Computed values

Q: What does VASP (LDA) give for {Lu10Y2}[Sc8](Al12)O48:Ce?
A: The luminescence energy is 2.590 eV and the vibrational width (T = 300 K) is 219 meV.

Q: What does VASP (LDA) give for (Ca6Tb6)(Al4Zr4)(Al10Si2)O48:Ce garnet?
A: The luminescence energy is 2.640 eV and the vibrational width (T = 300 K) is 221 meV.

Q: What does VASP (LDA) give for (Ca6Y6)(Al4Hf4)(Al10Si2)O48:Ce garnet?
A: The luminescence energy is 2.665 eV and the vibrational width (T = 300 K) is 218 meV.

Q: What does ΔSCF with PBEsol give for {Ca11Tb1}[Hf7Mg1](Al7Si5)O48:Ce?
A: The luminescence energy is 2.681 eV.